compound & symmetry & functional & cell volume per atom [A^3/atom] \\
\hline
Hf1 S4 Se2 Ti2 & Cm, monoclinic & rev-vdW-DF2 & 20.8 \\
C4 Mo1 Ti3 & R$\bar{3}$m, rhombohedral & BEEF-vdW & 10.2 \\